Calculated properties

formula & space group & case & functional & remark & result \\
\hline
La2Ni3CuAs4 & P-4m2 & Li substituting for Cu, 1 in 4 & r2SCAN meta-GGA & - & electronic DOS in a window of about ±0.4 eV centered on the Fermi energy 0.376 states/eV per atom \\
AgBiSTe & P4/nmm & substitutional Ti impurity at the Bi site, substitution level 1/8 & DFT (PBEsol) & - & electronic DOS in a window of about ±0.4 eV centered on the Fermi energy 0.165 states/eV per atom; DOS spin polarization near E$_F$ 29.87 %; net spin magnetic moment per cell 0.747 μ_B; largest local magnetic moment (spin contribution) 0.531 μ_B \\
SnPt$_4$Se$_{10}$ & P$\bar{3}$m1 & substitutional Ga impurity at the Sn site, substitution level 1/4 & r2SCAN meta-GGA & - & electronic DOS in a window of about ±0.4 eV centered on the Fermi energy 0.152 states/eV per atom \\
Co$_5$Pt$_7$ & Cm & substitutional Fe impurity at the Co site (site 4 of 5), substitution level 1/15 & HSE06 hybrid DFT & - & electronic DOS in a window of about ±0.4 eV centered on the Fermi energy 0.370 states/eV per atom; DOS spin polarization near E$_F$ -17.66 %; net spin magnetic moment per cell 39.84 μ_B; largest local magnetic moment (spin contribution) 3.547 μ_B \\
Ti$_8$AlC$_4$ & C2/m & - & r²SCAN+D3(BJ) & - & electronic DOS in a window of about ±0.4 eV centered on the Fermi energy 0.564 states/eV per atom \\
Ga$_3$NAsSb & Cm & - & r2SCAN meta-GGA & - & electronic DOS in a window of about ±0.4 eV centered on the Fermi energy 0.097 states/eV per atom \\
Nb$_3$Ru & Fm$\bar{3}$m & substitutional Mo impurity at the Nb site (next to 8 Nb), substitution level 1/24 & r2SCAN meta-GGA & doubtful: the k-mesh, or the interpolation on it, may be too coarse & electronic DOS in a window of about ±0.4 eV centered on the Fermi energy 0.558 states/eV per atom \\
Pd$_6$CuIn & P4/mmm & substitutional Pt impurity at the Pd site (next to 2 Cu, 2 In and 8 Pd), substitution level 1/24 & r²SCAN-L & - & electronic DOS in a window of about ±0.4 eV centered on the Fermi energy 0.866 states/eV per atom \\
dhcp FeH & P6$_3$/mmc & substitutional Co impurity at the Fe site (site 1 of 2), dopant: Co, 25% & TM & - & electronic DOS in a window of about ±0.4 eV centered on the Fermi energy 0.479 states/eV per atom; DOS spin polarization near E$_F$ -48.71 %; net spin magnetic moment per cell 8.023 μ_B; largest local magnetic moment (spin contribution) 2.408 μ_B \\
HfTiRu & Cmcm & - & DFT (PBEsol) & - & electronic DOS in a window of about ±0.4 eV centered on the Fermi energy 0.975 states/eV per atom; energy relative to the composition-weighted average of Hf$_2$Ru and Ti$_2$Ru in their I4/mmm forms 31.29 meV atom⁻¹ \\
Rh2CoAl4 & P4/mmm & neutral Co-on-Rh antisite (site 2 of 2), 28-atom cell & DFT (PBEsol) & - & electronic DOS in a window of about ±0.4 eV centered on the Fermi energy 0.478 states/eV per atom \\
Pt2Al3 & P-3m1 & Sc substituting for Pt, 1 in 18 & r²SCAN+SOC & - & electronic DOS in a window of about ±0.4 eV centered on the Fermi energy 0.212 states/eV per atom \\
Fe$_2$Pt & Pnma & neutral interstitial B atom, 24-atom host supercell & r2SCAN meta-GGA & - & electronic DOS in a window of about ±0.4 eV centered on the Fermi energy 0.651 states/eV per atom; DOS spin polarization near E$_F$ -57.62 %; net spin magnetic moment per cell 49 μ_B; largest local magnetic moment (spin contribution) 3.142 μ_B \\
YAsTe & P4/nmm & neutral As vacancy, 48-atom cell & HSE06 hybrid DFT & - & electronic DOS in a window of about ±0.4 eV centered on the Fermi energy 0.284 states/eV per atom \\
LaAg$_2$Al$_3$ & P6/mmm & neutral Al self-interstitial, 36-atom host supercell & TM & - & electronic DOS in a window of about ±0.4 eV centered on the Fermi energy 0.359 states/eV per atom \\
ZrIrSn & P$\bar{6}$2c & substitutional Pt impurity at the Ir site (10-fold site), substitution level 1/12 & vdW-DF-cx & - & electronic DOS in a window of about ±0.4 eV centered on the Fermi energy 0.372 states/eV per atom \\
LaRuCoB$_2$ & I$\bar{4}$m2 & neutral La-on-Co antisite, 25-atom host supercell & DFT (PBEsol) & - & electronic DOS in a window of about ±0.4 eV centered on the Fermi energy 0.462 states/eV per atom \\
CuIn4AlO8 & F-43m & neutral Cu-on-In antisite, 28-atom cell & r2SCAN meta-GGA & - & electronic DOS in a window of about ±0.4 eV centered on the Fermi energy 0.189 states/eV per atom; DOS spin polarization near E$_F$ -87.59 %; net spin magnetic moment per cell 2.014 μ_B; largest local magnetic moment (spin contribution) 0.534 μ_B \\
NbW2S5Te & - & neutral S vacancy (site 4 of 5) in a sheet, 27-atom cell & DFT (PBEsol) & - & electronic DOS in a window of about ±0.4 eV centered on the Fermi energy 0.332 states/eV per atom \\
IrAl$_3$ & P6$_3$/mmc & substitutional Pd impurity at the Ir site, dopant: Pd, 5.56% & vdW-DF2 & - & electronic DOS in a window of about ±0.4 eV centered on the Fermi energy 0.221 states/eV per atom \\
RuIr$_3$Si$_2$ & Pmc2$_1$ & substitutional Fe impurity at the Ir site (next to 6 Ir, 2 Ru and 5 Si), substitution level 1/12 & HSEsol & - & electronic DOS in a window of about ±0.4 eV centered on the Fermi energy 0.319 states/eV per atom; DOS spin polarization near E$_F$ 2.09 %; net spin magnetic moment per cell 3.261 μ_B; largest local magnetic moment (spin contribution) 3.350 μ_B \\
Nb$_5$Ga$_4$ & P6$_3$/mcm & substitutional In impurity at the Ga site (9-fold site), substitution level 1/16 & DFT (PBEsol) & - & electronic DOS in a window of about ±0.4 eV centered on the Fermi energy 0.503 states/eV per atom \\
EuMg2Sb2 & P-3m1 & As substituting for Sb, 8.33% As & HSE06 hybrid DFT & - & electronic DOS in a window of about ±0.4 eV centered on the Fermi energy 0.003 states/eV per atom; net spin magnetic moment per cell 42 μ_B; largest local magnetic moment (spin contribution) 6.997 μ_B \\
Ni$_2$CuAl$_3$ & P2$_1$/m & neutral interstitial O atom, 24-atom host supercell & r2SCAN meta-GGA & - & electronic DOS in a window of about ±0.4 eV centered on the Fermi energy 0.284 states/eV per atom \\